Simulation summary

4H-CSi, Sc substituting for Si (Sc_Si), 4H polytype, charge 0, spin 1/2, on the quasi-cubic site of Si, about Cs symmetry, nucleus: C with 3 Si at 1.83 to 1.84 Å and 1 Sc at 2.11 Å, 3.57 Å from the atom with the most spin, mean of 2 alike; HSE; carbon-13 contact hyperfine coupling 2.38 MHz; ¹³C anisotropic hyperfine parameter b (A∥ = a + 2b) 3.89 MHz; Voronoi spin population of the atom 0.035 electrons; net s-electron spin within the atom's projector augmented-wave sphere 0.001 electrons; integrated p spin density inside the atomic PAW sphere 0.020 electrons
C (space group Fd-3m, no. 227), vacancy–Be complex (V_C–Be_C), charge +1, spin 1/2, about Cs symmetry, nucleus: C with 3 C at 1.50 to 1.51 Å, 4.1 Å from the atom with the most spin; r2SCAN on HSE06 geometries (remark: may not be the lowest state of this charge; in a test radical the isotropic part was over 25% off the all-electron value); carbon-13 contact hyperfine coupling 96.8 MHz; ¹³C anisotropic hyperfine parameter b (A∥ = a + 2b) 30.4 MHz
corundum (Al2O3), C–C complex (C_O–C_Al), charge 0, spin 1/2, about C1 symmetry, nucleus: C with 1 C at 1.34 Å and 2 O at 1.36 to 1.37 Å, part of the defect, 1.34 Å from the atom with the most spin; DD-PBE0 on HSE06 geometries; carbon-13 contact hyperfine coupling -40.6 MHz; ¹³C anisotropic hyperfine parameter b (A∥ = a + 2b) -4.47 MHz; Voronoi spin population of the atom 0.001 electrons